At the HSE06 level, the (100) surface of TiMo2Ga2 (P4/mbm) (10.0 Å film) shows a work function of 4.18 eV.
According to PBEsol, the (0001) surface of Pt3In (P63/mmc) (9.2 Å film) has a work function of 5.21 eV.
According to LDA, a sheet of NbMoS3Se (Pm) (1 layer) (remark: doubtful) has a work function of 6.05 eV.
According to PBEsol, the (110) surface of orthorhombic Mg4La2AuAg (#38) (8.0 Å thick film) has a work function of 3.54 eV.
According to HSE06, the (100) surface of tetragonal RhNi3 (#139) (5.3 Å thick film) (remark: doubtful) has a work function of 4.28 eV.
At the N12 level, a (110)-oriented film of ScZrPtPd (thickness of about 9 Å, with substitution of the outermost Pd by Ag) shows a work function of 3.38 eV.
At the r2SCAN+rVV10 level, the (010) surface of LaCrOSe2 (C2/m) (3.9 Å film) shows a work function of 4.92 eV.
According to LDA, the (110) surface of cubic MnNiSn (#216) (8.2 Å thick film) has a work function of 4.35 eV.
At the r2SCAN level, the (110) surface of orthorhombic Fe2CoNi (#47) (6.1 Å thick film) shows a work function of 4.97 eV.
According to r2SCAN, the (001) surface of tetragonal Hf2CrN3 (#139) (19.7 Å thick film) has a work function of 2.10 eV.
According to HSE06, the (010) surface of Sn5Se6 (C2/m) (6.1 Å film) has a work function of 4.59 eV.
At the mBEEF level, a (10-10)-oriented film of Co3AuSn2 (~11 Å thick, indexed on the ordered crystal's axes, outermost Sn replaced by Bi) (remark: doubtful) shows a work function of 4.12 eV.
According to HSE06, the (100) surface of tetragonal LuPb2 (#139) (7.7 Å thick film) has a work function of 3.65 eV.
At the r2SCAN level, the (11-20) surface of trigonal CaScCu2Ga2 (#164) (6.4 Å thick film) shows a work function of 4.03 eV.
At the r2SCAN+rVV10 level, the (010) surface of Ba4Sr2Ca3 (C2/m) (9.3 Å film) shows a work function of 2.50 eV.
According to HISS+SOC, the (110) surface of tetragonal MgY2Au (#123) (12.9 Å thick film) has a work function of 3.61 eV.